DFT results

compound & space group & functional & bulk modulus [GPa] \\
\hline
Ag$_4$Al & C2/m & PET-MAD-S 1.6 (machine-learned potential) & 81 \\